Calculations on an N atom (bonded to 3 C, and to Si of the surface) of intact adsorbed NMe3 on bare Pnma-NiSi(010) (shortest cell edge along b) (adsorbate coverage of 0.89 per nm²) with PBEsol ΔSCF on r2SCAN+rVV10 geometries (remark: not checked against measurements; the thin slab distorts; the surface is metastable, as it has a lower form) yield a core-level N 1s binding-energy shift (relative to N bonded to 3 C in gaseous NMe3, after adding the adsorbate-free surface's work function) of 1.00 eV.
Calculations on CCHC* dissociation into CHC* and C* on Rh(111) with 4.0 preadsorbed C atoms per nm² (surface cell area 1.01 nm²) with harmonic transition-state theory on rev-vdW-DF2 (remark: this method missed its lab check on clean surfaces' barriers; the layer rearranges into a higher form than its reference, and a lower one may exist) yield a lg(k<sub>fwd</sub>/s⁻¹) at 200 °C of -1.0, a lg(k<sub>fwd</sub>/s⁻¹) at 300 °C of 1.6, a lg(k<sub>fwd</sub>/s⁻¹) at 400 °C of 3.5 and a log10 of the reverse rate coefficient in s⁻¹ per surface site at 300 °C, for unit coverages of the reacting species of 5.4.
Calculations on Sc substituting for Hf complexed with W substituting for Hf in m-HfO<sub>2</sub> (charge +2, spin 1/2, about C1 symmetry, nucleus: Sc with 7 O at 2.09 to 2.30 Å, part of the defect, 2.18 Å from the atom with the most spin) with r2SCAN on HSE06 geometries yield a site spin magnetisation (Voronoi-cell integration) of -0.009 electrons.
Calculations on the oxidative attack of aqueous HO<sub>2</sub>⁻ on the Ge–Sn bond of the GeF<sub>3</sub>–SnH<sub>3</sub> cluster model of GeSn (3 extra explicit H2O, [etchant] = 1 M, multistep oxidation pathway) with ωB97M-V/SMD//B3LYP-D4 (remark: this method missed its lab check; another path, with a much lower barrier, may be taken instead; a lower path may exist; probably too high, as this functional overestimates saddles with a long O-O bond) yield a gas-phase electronic contribution to ΔG‡ at 25 °C of 83.1 kJ/mol, a continuum solvation correction ΔΔG_solv to the free-energy barrier at 25 °C of 0.6 kJ/mol, a zero-point energy contribution to the Gibbs free energy of activation at 25 °C of -5.4 kJ/mol, a thermal enthalpy component of the free energy barrier at 25 °C of -0.9 kJ/mol and a contribution of the entropy of activation to ΔG‡ at 25 °C (−TΔS‡) of 4.4 kJ/mol.
Calculations on a Hf atom (bonded to 4 Cl, and to 2 N of the surface) of intact adsorbed HfCl4 on clean (10-10)-oriented GaN surface (adsorbate coverage of 1.01 per nm²) with r2SCAN+rVV10 yield a shortest Hf–Cl bond length of 2.58 Å, a maximum Hf–Cl bond length of 2.64 Å, a Hf(adsorbate)-N(surface) bond distance of 2.10 Å and a vertical distance above the highest heavy atom of the adsorbate-free surface of 1.5 Å.
With HSE06-D3(BJ)//r2SCAN+rVV10, we obtain for the reaction O-GaMe2* + N2O → O-GaMe(OMe)* + N2 (oxidant's insertion; following O-H* + GaMe3 → O-GaMe2* + CH4; the grafted Ga is bonded to one O and one OH of the surface) on α-cristobalite SiO<sub>2</sub>(101) at a hydroxyl coverage of 4.9 nm⁻² (one OH per silanol Si) (1.63 nm² supercell) (remark: not checked against measurements) an activation energy from the adsorbed state of 2.31 eV, a ΔE‡ relative to separated reactants of 2.06 eV, a reverse energy barrier from the product state before desorption of 5.10 eV and an effective barrier with desorption included (largest climb from any state to a later one along the reaction path) of 2.31 eV.
With r²SCAN, we obtain for Ga<sub>2</sub>O<sub>3</sub> (C2/m) (prototype: β-Ga2O3, cell: b < c < a, beta = 104°, compression ∥ [001], other σ<sub>ij</sub> = 0) a lowest phonon frequency at 10% compressive strain (small-supercell wavevectors, translational modes excluded, negative if imaginary) of 2.11 THz.
Calculations on Ga-vacancy-assisted migration of Ga-site Hf in 3C-GaP (path: the lowest for long-range travel, charge -2) with r²SCAN (remark: a rival form or path lies close; not checked against measurements) yield an E<sub>m</sub>(ΔV/V<sub>0</sub> = -1.5%, hydrostatic strain) of 2.174 eV, an E<sub>m</sub>(ΔV/V<sub>0</sub> = +1.5%, hydrostatic strain) of 2.071 eV, an E<sub>m</sub> at -2% biaxial (001) in-plane strain, most favourable orientation of 2.184 eV, an E<sub>m</sub> at +2% biaxial (001) in-plane strain, most favourable orientation of 1.975 eV, an activation energy for migration in the most favorable orientation, uniaxially stressed along [110] to -1% strain of 2.134 eV and an activation energy for migration in the most favorable orientation, uniaxially stressed along [110] to +1% strain of 2.081 eV.
Calculations on the first transition state in the aqueous oxidation of the Si-Si bond of SiH2(SiH3)-SiH3 (a cluster model of silicon) by H2O2 (1 further explicit water, etchant at 1 mol/L, multistep oxidation; at this point: Si-O forms) with ωB97M-V/SMD//B3LYP-D4 yield a Wiberg bond index (WBI) for the Si-Si bond to the departing group of 0.99, a central Si atomic charge (IAO) of 0.19 e and an IAO charge on the leaving Si of 0.47 e.
With r2SCAN-D4//ωB97X-D3(BJ), we obtain for the gas-phase dissociative ionization e⁻ + Cu(nacnac)(OH2) → Cu(OH2) + nacnac⁺ (rearranged) + 2 e⁻ (nacnac: N,N'-dimethyl-2,4-pentanediiminato) (remark: not checked against measurements) a minimum energy thermochemically required for the reaction at 0 K of 8.27 eV.
With r²SCAN, we obtain for an O atom (bonded to 3 In at 2.02 to 2.22 Å) in indium gallium oxide (amorphous, 1 In per 1 Ga) (sample 5, generated by quenching, no defect introduced) (remark: such values missed their lab check; a learned potential made the glass) a ¹⁷O QCC (C_Q) of 3.30 MHz and an electric field gradient asymmetry parameter of 0.78.
Calculations on calcium at the coincidence-lattice interface of copper (111) with the (0001) face of β-phase Si<sub>3</sub>N<sub>4</sub> (1 solute per 0.50 nm², 9:1 surface unit cell match, twist angle 0°, Si<sub>3</sub>N<sub>4</sub> strain -0.3% and -0.3%) with PBEsol (remark: the same calculation in r2SCAN missed its lab check; an idealized interface, with no sites tried inside the Si3N4; the conductor would break within itself first; the fracture surfaces are metastable; includes a transfer of charge that parted faces wouldn't have) yield a Rice-Wang change in work of separation per solute atom, solute on the Si<sub>3</sub>N<sub>4</sub> fracture surface (negative if embrittling) of -2.19 eV.
Calculations on the elementary step Ti(CH<sub>3</sub>)* → Ti* + CH<sub>3</sub>* on the Si/Ti-terminated Ti<sub>5</sub>Si<sub>3</sub>(0001) slab with r2SCAN+rVV10//rev-vdW-DF2 (remark: the same calculation in rev-vdW-DF2 missed its lab check; run without spin, with rev-vdW-DF2's change with spin added; the program warned about an electronic state) yield an activation energy from the adsorbed reactant of 0.76 eV.
With r²SCAN, we obtain for C on Al's site in InAlP2 (P-4m2) a Q<sub>Bader</sub>(C), q = +1 of -1.02 e, a Q<sub>Bader</sub>(C), q = 0 of -1.49 e and a Q<sub>Bader</sub>(C), q = -1 of -1.76 e.
Calculations on a Ga atom (in C2H6Ga; bonded to 2 C, and to Si of the surface) of reacted GaMe3 (split into C2H6Ga (on Si) and CH3 (on Si)) on clean Si(111) 2×2, adatom/rest-atom reconstructed (adsorbate coverage of 0.65 per nm²) with r2SCAN ΔSCF on r2SCAN+rVV10 geometries (remark: not checked against measurements; the real surface's full reconstruction is left out; other products may be lower) yield a Ga 2p3/2 binding energy minus that of Ga bonded to 3 C in gaseous trimethylgallium of -1.12 eV, an initial-state effect on the Ga 2p3/2 CLBE shift, referenced to Ga bonded to 3 C in GaMe3 vapor of 1.16 eV and a ΔBE_FS of Ga 2p3/2 relative to Ga bonded to 3 C in gaseous TMGa of -2.28 eV.
With RPBE//rev-vdW-DF2, we obtain for CH<sub>3</sub>CH<sub>2</sub>I* → CH<sub>2</sub>CH<sub>2</sub>I* + H* on Mo(110) precovered with 4.5 N(CH<sub>3</sub>)<sub>2</sub>/nm² (surface cell area 1.12 nm²) (remark: the program warned about an electronic state; the layer rearranges into a higher form than its reference, and a lower one may exist; a lower path, on which other bonds change too, may exist; a reactant or product has no intact minimum; the reactant is unbound in this method, so this means little) an activation energy from the adsorbed reactant of 1.17 eV.